{"formula": "Mg3N6Te2", "sg": "#148", "case": "(11-26) facet", "xc": "r²SCAN+rVV10", "specific surface energy [J m-2]": 0.75}
{"formula": "WTa7Si16", "sg": "#139", "case": "(211) facet", "xc": "DFT-r2SCAN", "specific surface energy [J m-2]": 2.37}
{"formula": "VAsO4", "sg": "#63", "case": "(112) facet", "xc": "DFT-r2SCAN", "specific surface energy [J m-2]": 0.42}
{"formula": "Zn4AsS2Br", "sg": "#82", "case": "(101) facet", "xc": "DFT-r2SCAN", "specific surface energy [J m-2]": 0.52}
{"formula": "Cu3O5B", "sg": "#14", "case": "(100) facet", "xc": "r²SCAN+U+rVV10", "remark": "may be polar", "specific surface energy [J m-2]": 0.95}
{"formula": "MoTeSe", "sg": "#150", "case": "(0001) facet", "xc": "r²SCAN+rVV10", "specific surface energy [J m-2]": 0.15}
{"formula": "FeLiO2", "sg": "#12", "case": "(001) facet", "xc": "DFT-r2SCAN", "specific surface energy [J m-2]": 0.90}
{"formula": "chalcopyrite GaCuS2", "sg": "#122", "case": "(110) facet", "xc": "r²SCAN+rVV10", "specific surface energy [J m-2]": 0.70}
{"formula": "AlAu8Ag2", "sg": "#12", "case": "(112) facet", "xc": "RPBE", "remark": "perhaps lowered by a distortion", "specific surface energy [J m-2]": 0.55}
{"formula": "V5Mn4Fe2", "sg": "R-3m", "case": "(11-20) surface", "xc": "DFT-r2SCAN", "specific surface energy [J m-2]": 2.40}
{"formula": "BiSnNb2S4", "sg": "R-3m", "case": "(0001) surface", "xc": "r²SCAN+rVV10", "specific surface energy [J m-2]": 0.23}
{"formula": "AuPt4La", "sg": "#216", "case": "(100) facet", "xc": "DFT-r2SCAN", "specific surface energy [J m-2]": 1.55}
{"formula": "Hf5Sn4", "sg": "P63/mcm", "case": "(11-22) surface", "xc": "DFT-r2SCAN", "specific surface energy [J m-2]": 1.37}
{"formula": "Fe2P", "sg": "#189", "case": "(11-21) facet", "xc": "DFT-r2SCAN", "specific surface energy [J m-2]": 1.41}
{"formula": "Pt2YSr", "sg": "#59", "case": "(001) facet", "xc": "DFT-r2SCAN", "specific surface energy [J m-2]": 0.43}
{"formula": "V5B12", "sg": "#166", "case": "(11-26) facet", "xc": "DFT-r2SCAN", "specific surface energy [J m-2]": 2.91}